{"formula": "NiPd4Ag2", "sg": "Cmmm", "xc": "DFT (r2SCAN)", "magnetic moment [μB per atom]": 0.25}
{"formula": "tetragonal La2CoAgIn", "sg": "#123", "xc": "DFT (r2SCAN)", "magnetic moment [μB per atom]": 0.00}
{"formula": "Rb3AgNi2Cl9", "sg": "P-3m1", "xc": "r²SCAN+U", "magnetic moment [μB per atom]": 0.00}
{"formula": "monoclinic Rb4HgF7", "sg": "#12", "xc": "DFT (r2SCAN)", "magnetic moment [μB per atom]": 0.00}
{"formula": "Hf4Co2Zn5", "sg": "P2/m", "xc": "DFT (r2SCAN)", "magnetic moment [μB per atom]": 0.00}
{"formula": "triclinic MnMoO3(SeO3)·H2O", "sg": "#2", "xc": "r²SCAN+U", "magnetic moment [μB per atom]": 0.00}
{"formula": "YMn6AlGe5", "sg": "P-6m2", "xc": "DFT (r2SCAN)", "magnetic moment [μB per atom]": 0.00}
{"formula": "orthorhombic Hf2Mn2In", "sg": "#65", "xc": "DFT (r2SCAN)", "magnetic moment [μB per atom]": 0.00}